Task: estimate the HSE12s result for RhNi2Cu2Al5 in P4mm (+1% biaxial strain in the (001) plane).
Answer: calculated energy band gap 0.00 eV

Q: What does WC give for A15 V3Sn in Pm-3n, #223 (-1% isotropic strain within the (111) plane) (remark: doubtful: the average over energy may be far from the value at the Fermi level itself, and can even change the other way)?
A: The density of states N(E) averaged over approximately E_F ± 0.2 eV is 1.566 states/eV per atom.

Task: estimate the BEEF-vdW result for TiCo4Ge3 in I4/mmm, #139.
Answer: atomic volume 12.6 Å³ per atom

Q: What does DFT (r2SCAN) give for Co in P4132 (-1.2% biaxial strain in the (001) plane)?
A: The density of states N(E) averaged over approximately E_F ± 0.4 eV is 0.895 states/eV per atom, the near-E_F spin polarization is -71.50 % and the maximum local spin moment is 1.859 Bohr magnetons.
Measurements on unstrained Co (P63/mmc) find an ordered moment of 1.72 μB (for Co, 0 K, neutron diffraction).

Task: estimate the evGW0@PBEsol result for ordered Mg0.75Hg0.25S0.5Se0.5 in R3m, #160.
Answer: calculated energy band gap 2.18 eV

Task: estimate the SevenNet-0 (machine-learned potential) result for σ-Ta2Al in P4_2/mnm, #136.
Answer: atomic volume 17.3 Å³ per atom

Task: estimate the DFT (r2SCAN) result for Co8NiPd in P3m1 (remark: doubtful: it includes the strain energy of another functional's geometry).
Answer: ΔE_f 0.03 eV atom⁻¹

Q: What does AM05 give for Ba2PtFeZn6 in Fm-3m, #225 (remark: doubtful)?
A: The density of states N(E) averaged over approximately E_F ± 0.2 eV is 0.534 states/eV per atom.

Task: estimate the DFT-PBEsol result for Co8Li3ZnGe4 in I4/mmm, #139.
Answer: ΔE_f -0.09 eV atom⁻¹

Task: estimate the TM result for Ba2SrCu3As3 in R32 (R32 order with 42% unlike pairs) (remark: doubtful: it includes the strain energy of another functional's geometry).
Answer: ΔE_f -0.76 eV atom⁻¹

Task: estimate the SOGGA result for CsBrF2 in R-3m (on the lattice of RbBrF2).
Answer: stiffness matrix element C11 30.25 GPa, stiffness matrix element C12 30.74 GPa, stiffness matrix element C13 27.54 GPa, stiffness matrix element C33 25.00 GPa and stiffness matrix element C44 -5.36 GPa

Task: estimate the r²SCAN+rVV10 result for HfWS2Te2 in P3m1.
Answer: density of states N(E) averaged over approximately E_F ± 0.2 eV 0.227 states/eV per atom

Q: What does rev-vdW-DF2 give for ZrScZn4 in P63mc (on the lattice of ScAgZn4)?
A: The calculated energy band gap is 0.00 eV.

Q: What does r²SCAN+D3(BJ) give for C5H5Cl3Ti in P2_1/m, #11 (under an applied pressure of 1.5 GPa) (remark: doubtful)?
A: The CBM effective mass is 4.05 m_e.

Task: estimate the DFT (r2SCAN) result for Ti2TaIr in Ama2, #40.
Answer: atomic volume 16.1 Å³ per atom

Task: estimate the MN15-L result for Ca2Al2Te5 in P-3m1, #164.
Answer: directional harmonic mean hole mass ⟨1/m_h*⟩⁻¹ 0.515 m_e